Calculated properties

Within r²SCAN, ZnBeS2 (P3m1) is found to have a Pugh's ductility index (B/G) of 1.84, a compressional wave velocity of 6.60 km s⁻¹, a transverse acoustic velocity of 3.70 km s⁻¹, an average acoustic velocity of 4.12 km s⁻¹, a Debye temperature TD of 477 K and a lower limit of lattice thermal conductivity of 1.2 W/m-K.
AlCsO₈Se₂ (P3̄) was studied in r²SCAN, where its magnitude of the Al quadrupole coupling constant equals 0.090 MHz, its highest Al NQR frequency equals 0.027 MHz, its principal EFG component Vzz at the Se site equals -7.06 ×10²¹ V/m² and its EFG asymmetry parameter η at the Se site equals 0.00.
Mn3In4Cl10 (I4/mmm) was studied in r²SCAN+U+rVV10, where its occupied Cl 3p band center relative to the valence band maximum equals -2.62 eV.
Within r²SCAN, Ca₂MgO₈RaSi₂ (P3̄) is found to have a calculated lowest direct bandgap of 5.90 eV and a calculated E_gap with SO coupling of 5.75 eV.
Within r²SCAN, CuNi₂Ta (I4/mmm) is found to have an electronic density of states at the Fermi level N(EF) of 0.58 per eV per atom.
Within r²SCAN, LaMgPt₄ (F4̄3m) is found to have an average Bader volume of La of 19.5 Å³, an average Bader volume of Mg of 7.2 Å³ and an average Bader volume of Pt of 21.3 Å³.
YPtIn6 (P4/mmm) was studied in r²SCAN, where its volume equals 25 A^3/atom.
Within r²SCAN+U, Mn₂O₉PaPb₃ (P3̄m1) is found to have an enthalpy of formation of -2.1 eV/atom.